At the GGA-PBEsol level, PbS₂O₅ (space group P2₁/c, monoclinic) shows an E_f of -1.22 eV/atom.
At the PET-MAD-S 1.6 (machine-learned potential) level, ZrTi₂N₃ (space group P-3m1, trigonal) shows an E_f of -1.94 eV/atom.